Calculated properties

| compound | symmetry | theory | remark | result |
|---|---|---|---|---|
| hexagonal Ti₄AuAsN₂ | P6̄m2, no. 187 | DFT-PBEsol | without LO-TO splitting | top zone-centre optical mode 579 cm⁻¹ |
| tetragonal BeCdSi₂Bi₄ | I4̄, no. 82 | PET-OMat-S (machine-learned potential) | - | mean atomic volume 31.5 Å^3/atom |